When the (010) HfZrNbN₃ surface in #44 (4.5 Å film) is calculated with PBEsol, the density of states within about 0.2 eV of the Fermi level is 0.457 states/eV per atom.